Simulation summary

## monoclinic MgBe2Te3 (Cc)
r2SCAN with the gap of HSE06, with independent particles results
n_max at 1550 nm: 2.52

## monoclinic Ag4HgGe2S7 (Cc)
r2SCAN with the gap of HSE06, with independent particles results
n_max at 1550 nm: 2.65

## tetragonal Mg3ZnTe4 (I-42m)
r2SCAN with the gap of HSE06, with independent particles results
n_max at 1550 nm: 2.39